- triclinic Ta2Sc4C5 (space group P1, #1): r2SCAN energy relative to competing phases -13 meV/atom